[r²SCAN] Zr3Cu3O (Fd-3m, No. 227), (111) surface (remark: on the Zr side of (111), next to Cu and Zr): r²SCAN co-adsorption energy of adjacent H2 fragments = -1.89 eV
[r²SCAN] Mg7Ga (P-6m2, No. 187), (0001) surface (remark: on the Mg3Ga side of (0001), next to Ga and Mg): r²SCAN co-adsorption energy of adjacent H2 fragments = -0.09 eV
[r²SCAN] Ca4ZnIn3 (P4/mmm, No. 123), (110) surface (remark: on (110), nearest to In): r²SCAN co-adsorption energy of adjacent H2 fragments = -0.58 eV
[r²SCAN] Ti2ZnN (Cmcm), (010) surface (remark: on (010), next to Ti and Zn): r²SCAN co-adsorption energy of adjacent H2 fragments = -1.06 eV
[r²SCAN] LaNi3Ge2 (Imma, No. 74), (101) surface (remark: on (101), next to La and Ni): r²SCAN co-adsorption energy of adjacent H2 fragments = -1.19 eV
[r²SCAN] ZrMoMn (Imma, No. 74), (103) surface (remark: on (103), next to Mn, Mo and Zr): r²SCAN co-adsorption energy of adjacent H2 fragments = -1.14 eV
[r²SCAN] CuAl2-type iron distannide, (101) surface (remark: on (101), next to Fe): r²SCAN co-adsorption energy of adjacent H2 fragments = 0.13 eV
[r²SCAN] eta2-CuAl, (010) surface (remark: on (010), next to Al and Cu): r²SCAN co-adsorption energy of adjacent H2 fragments = -0.16 eV
[r²SCAN] Zr5N2 (C2/c, No. 15), (112) surface (remark: on (112), next to Zr): r²SCAN co-adsorption energy of adjacent H2 fragments = -2.04 eV
[r²SCAN] Tm2SnTe (I41/amd, No. 141), (001) surface (remark: on (001), next to Sn and Tm): r²SCAN co-adsorption energy of adjacent H2 fragments = 0.56 eV
[r²SCAN] chalcopyrite-type zinc silicon phosphide, (110) surface (remark: on (110), next to P and Si): r²SCAN co-adsorption energy of adjacent H2 fragments = -1.33 eV